DFT results

We ran PBEsol on a (11-20)-oriented InBP2 surface [R3m] (3.6 Å thin film) and found that its mean nearest-neighbor separation is 2.036 Å, its distance between the top and bottom atomic planes of the slab is 2.687 Å and its shortest interatomic distance is 1.863 Å. When a 2D form of titanium oxybromide (TiOBr) [Pmmn] (2L) is calculated with PBE+D3(BJ), the mean nearest-neighbor separation is 2.180 Å, the thickness excluding van der Waals radii is 13.26 Å and the mean spacing of neighbouring layers is 8.002 Å. When a sheet of As4S3Se3 [Cm] (1 layer) is calculated with PBE+D3(BJ), the mean nearest-neighbor separation is 2.426 Å, the thickness excluding van der Waals radii is 5.673 Å, the cell length a is 3.655 Å and the b is 9.246 Å. We ran PBE on a (110)-oriented rocksalt magnesium oxide surface (4.5 Å thin film) and found that its mean nearest-neighbor separation is 2.077 Å, its distance between the top and bottom atomic planes of the slab is 2.922 Å and its shortest interatomic distance is 2.056 Å. We ran r2SCAN on a (010)-oriented PtPdSi2 surface [Pmn21] (16.6 Å thin film) and found that its mean nearest-neighbor separation is 2.413 Å, its distance between the top and bottom atomic planes of the slab is 15.71 Å and its shortest interatomic distance is 2.373 Å. We ran PBEsol on a 2D form of Hf2SnSO5 and found that its mean nearest-neighbor separation is 2.126 Å, its thickness excluding van der Waals radii is 2.663 Å, its cell length a is 3.266 Å, its b is 16.99 Å, its average distance d_avg from S to the 3 nearest atoms is 2.524 Å and its average distance d_avg from O to the 3 nearest atoms is 2.099 Å. We ran PBEsol on a (100)-oriented MoRuGe2 surface [P21] (14.7 Å thin film) and found that its mean nearest-neighbor separation is 2.466 Å, its distance between the top and bottom atomic planes of the slab is 13.79 Å and its shortest interatomic distance is 2.382 Å. We ran PBEsol on a (0001)-oriented MoRu3 surface [P63/mmc] (8.6 Å thin film) and found that its mean nearest-neighbor separation is 2.545 Å, its distance between the top and bottom atomic planes of the slab is 6.344 Å and its shortest interatomic distance is 2.534 Å. We ran r2SCAN on the (11-20) surface of MgHgSe2 [R3m] (4.3 Å film) and found that its mean nearest-neighbor separation is 2.526 Å, its distance between the top and bottom atomic planes of the slab is 2.703 Å and its shortest interatomic distance is 2.498 Å. When the (11-20) surface of GaTaC2 [R3m] (3.4 Å film) is calculated with PBE, the mean nearest-neighbor separation is 1.970 Å, the distance between the top and bottom atomic planes of the slab is 1.876 Å and the shortest interatomic distance is 1.952 Å. When a (010)-oriented ordered Ta0.5Nb0.5P surface [Cm] (8.3 Å thin film) is calculated with PBEsol, the mean nearest-neighbor separation is 2.457 Å, the distance between the top and bottom atomic planes of the slab is 6.633 Å and the shortest interatomic distance is 2.371 Å. We ran PBE on a (110)-oriented antifluorite lithium telluride surface (11.5 Å thin film) and found that its mean nearest-neighbor separation is 2.771 Å, its distance between the top and bottom atomic planes of the slab is 9.282 Å and its shortest interatomic distance is 2.728 Å. When the (110) facet of aluminum tantalate (AlTaO4) [C2/m] (7.2 Å thin film) is calculated with PBE, the mean nearest-neighbor separation is 1.802 Å, the distance between the top and bottom atomic planes of the slab is 6.429 Å and the shortest interatomic distance is 1.736 Å. When a (11-20)-oriented LiNbO3-type lithium tantalate surface (10.4 Å thin film) is calculated with PBE, the mean nearest-neighbor separation is 1.906 Å, the distance between the top and bottom atomic planes of the slab is 9.829 Å and the shortest interatomic distance is 1.804 Å. When a (100)-oriented Co2NiSi6 surface [I4/mmm] (3.8 Å thin film) is calculated with PBEsol, the mean nearest-neighbor separation is 2.276 Å, the distance between the top and bottom atomic planes of the slab is 2.057 Å and the shortest interatomic distance is 2.257 Å. We ran r2SCAN on a (010)-oriented ordered NbAs0.75P0.25 surface [Cm] (5.1 Å thin film) and found that its mean nearest-neighbor separation is 2.502 Å, its distance between the top and bottom atomic planes of the slab is 3.531 Å and its shortest interatomic distance is 2.396 Å. We ran PBEsol on a (001)-oriented face-centered cubic titanium surface (14.2 Å thin film) and found that its mean nearest-neighbor separation is 2.796 Å, its distance between the top and bottom atomic planes of the slab is 11.96 Å and its shortest interatomic distance is 2.748 Å. We ran PBEsol on a (10-10)-oriented wurtzite cadmium selenide surface (11.2 Å thin film) and found that its mean nearest-neighbor separation is 2.590 Å, its distance between the top and bottom atomic planes of the slab is 9.239 Å and its shortest interatomic distance is 2.526 Å. We ran PBE on a (010)-oriented Ag2GeS3 surface [Cmc21] (3.5 Å thin film) and found that its mean nearest-neighbor separation is 2.272 Å, its distance between the top and bottom atomic planes of the slab is 1.926 Å and its shortest interatomic distance is 2.165 Å. We ran PBEsol on a (10-10)-oriented ordered Hf0.5Zr0.5C surface [R-3m] (5.7 Å thin film) and found that its mean nearest-neighbor separation is 2.132 Å, its distance between the top and bottom atomic planes of the slab is 4.361 Å and its shortest interatomic distance is 2.115 Å. We ran PBE on a (11-20)-oriented ordered In0.8Ga0.2P surface [R3m] (6.2 Å thin film) and found that its mean nearest-neighbor separation is 2.499 Å, its distance between the top and bottom atomic planes of the slab is 4.691 Å and its shortest interatomic distance is 2.340 Å. When a (100)-oriented CoNiSi2 surface [Pmn21] (6.3 Å thin film) is calculated with PBEsol, the mean nearest-neighbor separation is 2.208 Å, the distance between the top and bottom atomic planes of the slab is 4.533 Å and the shortest interatomic distance is 2.174 Å. We ran LDA on a (010)-oriented marcasite iron ditelluride surface [Pnnm] (12.2 Å thin film) (remark: doubtful) and found that its mean nearest-neighbor separation is 2.456 Å, its distance between the top and bottom atomic planes of the slab is 11.11 Å and its shortest interatomic distance is 2.374 Å. We ran r2SCAN on a (010)-oriented Sr2PdO3 surface [Immm] (7.9 Å thin film) and found that its mean nearest-neighbor separation is 2.169 Å, its distance between the top and bottom atomic planes of the slab is 6.326 Å and its shortest interatomic distance is 1.973 Å. When the (0001) facet of lutetium fluoride (LuF3) [P-3c1] (10.3 Å thin film) is calculated with PBEsol, the mean nearest-neighbor separation is 2.242 Å, the distance between the top and bottom atomic planes of the slab is 9.088 Å and the shortest interatomic distance is 2.191 Å. We ran PBE on a (100)-oriented ScNi2Si2 surface [I4/mmm] (5.7 Å thin film) and found that its mean nearest-neighbor separation is 2.355 Å, its distance between the top and bottom atomic planes of the slab is 4.159 Å and its shortest interatomic distance is 2.209 Å. We ran PBE on a film with its surfaces parallel to the (001) planes of chromium (Cr) (thickness ≈ 10 Å, Mn substituted for the outermost Cr) (remark: doubtful) and found that its mean nearest-neighbor separation is 2.481 Å, its thickness excluding van der Waals radii is 8.730 Å and its substituent–host nearest-neighbor distance in the film is 2.487 Å. When a (001)-oriented orthorhombic nickel germanide surface (11.5 Å thin film) is calculated with PBEsol, the mean nearest-neighbor separation is 2.329 Å, the distance between the top and bottom atomic planes of the slab is 10.28 Å and the shortest interatomic distance is 2.314 Å. When the (11-20) surface of MgZnO2 [R-3m] (9.1 Å film) is calculated with PBE, the mean nearest-neighbor separation is 2.052 Å, the distance between the top and bottom atomic planes of the slab is 7.524 Å and the shortest interatomic distance is 2.000 Å. When a (10-10)-oriented PtCrSb2 surface [P-3m1] (7.1 Å thin film) is calculated with PBEsol, the mean nearest-neighbor separation is 2.681 Å, the distance between the top and bottom atomic planes of the slab is 5.770 Å and the shortest interatomic distance is 2.662 Å. We ran PBE on a (10-10)-oriented AlCu surface [R-3m] (4.8 Å thin film) and found that its mean nearest-neighbor separation is 2.491 Å, its distance between the top and bottom atomic planes of the slab is 4.091 Å and its shortest interatomic distance is 2.479 Å. We ran PBE+D3(BJ) on a 2D form of PtNiSe2 [R3m] (1L) and found that its mean nearest-neighbor separation is 2.371 Å, its thickness excluding van der Waals radii is 3.692 Å and its cell length a is 3.634 Å.